Computed values

(101) surface of α-cristobalite SiO₂ with 4.9 Q³ silanols per nm², reaction O-WCl5* + NH3 → O-WCl4(NH2)* + HCl (co-reactant's ligand exchange; following O-H* + WCl6 → O-WCl5* + HCl; the grafted W is bonded to one O of the surface), 1.63 nm² cell; r2SCAN+rVV10; length of the newly formed W–N bond in the product: 1.93 Å; length of the newly formed H–O bond in the product: 0.97 Å